Simulation summary

1. CrMnRhZn (space group F-43m): DFT (r2SCAN) interband ε2 (0.5 eV) 45, interband ε2 (0.75 eV) 37, interband ε2 (1 eV) 27, interband ε2 (1.25 eV) 24, interband ε2 (1.5 eV) 24, interband ε2 (2 eV) 17
2. RbCd$_{2}$F$_{6}$ (space group P-31m, trigonal): DFT (r2SCAN) interband ε2 (0.5 eV) 3.8, interband ε2 (0.75 eV) 0.05, interband ε2 (1 eV) 0.34, interband ε2 (1.25 eV) 3.9, interband ε2 (1.5 eV) 4.0, interband ε2 (2 eV) 2.4
3. Y6MgIn (space group P4/mmm): DFT (r2SCAN) interband ε2 (3 eV) 8.1, interband ε2 (5 eV) 6.2
4. Mg$_{6}$RhAu$_{5}$ (space group Cmmm, orthorhombic): DFT (r2SCAN) interband ε2 (3 eV) 5.9, interband ε2 (5 eV) 2.7
5. LaAgAs$_{2}$ (space group Fmm2, orthorhombic): DFT (r2SCAN) interband ε2 (3 eV) 17, interband ε2 (5 eV) 9.2
6. Sr$_{2}$PtScO$_{6}$ (space group Fm-3m, cubic): DFT (r2SCAN) interband ε2 (3 eV) 0.30, interband ε2 (5 eV) 2.8
7. LaPtIn (space group P-62m, hexagonal): DFT (r2SCAN) interband ε2 (0.5 eV) 67, interband ε2 (0.75 eV) 29, interband ε2 (1 eV) 18, interband ε2 (1.25 eV) 20, interband ε2 (1.5 eV) 27, interband ε2 (2 eV) 18
8. Ta$_{5}$Nb$_{3}$ (space group P4/mmm, tetragonal): DFT (r2SCAN) interband ε2 (0.5 eV) 14, interband ε2 (0.75 eV) 6.7, interband ε2 (1 eV) 6.9, interband ε2 (1.25 eV) 8.3, interband ε2 (1.5 eV) 8.4, interband ε2 (2 eV) 8.4